Task: estimate the r2SCAN result for ZnHf₃C₂ (P6₃/mmc, No. 194).
Answer: hafnium 5d density of states at the Fermi energy per eV per hafnium atom 0.39, zinc 3d density of states at the Fermi energy per eV per zinc atom 0.012 and carbon 2p density of states at the Fermi energy per eV per carbon atom 0.070

Q: What does r2SCAN give for MnCuAl2 (P4/mmm)?
A: The NN Cu–Al separation is 2.57 Å and the NN Mn–Al separation is 2.64 Å.

Task: estimate the r2SCAN result for Cr3S4-type Ti₂FeS₄.
Answer: magnetization 0.21 T and spin polarization P at the Fermi energy -65 %

Task: estimate the r2SCAN result for ZnAuZr₄ (P4/mmm, No. 123).
Answer: color coordinate L* 80, a* 0.00, b* -3 and metric chroma C*ab 3

Q: What does r²SCAN shifted to the HSE06 gap give for SrPuNbO6 (P-31c)?
A: The RI (long-wavelength limit) is 2.03, the high-frequency dielectric constant is 4.11, the refractive index at 589 nm is 2.08, the long-wavelength birefringence is 0.229, the birefringence Δn at 589 nm is 0.260 and the Abbe's number is 25.

Task: estimate the r²SCAN+rVV10 result for MgLi₃Na₃I₈ (R3̄m, No. 166).
Answer: average QTAIM atomic volume of Na 9.9 Å³, average QTAIM atomic volume of Li 4.3 Å³, average QTAIM atomic volume of Mg 6.7 Å³ and average QTAIM atomic volume of I 51.6 Å³

Q: What does r2SCAN give for Ba₂O₂H₂ICl (P3m1, No. 156)?
A: The electron effective mass is 0.47 m₀.

Q: What does r2SCAN give for FeRuAl2 (P4/mmm)?
A: The spectral reflectance R(λ) at 450 nm is 48 %, the spectral reflectance R(λ) at 550 nm is 56 %, the spectral reflectance R(λ) at 633 nm is 61 % and the spectral reflectance R(λ) at 650 nm is 61 %.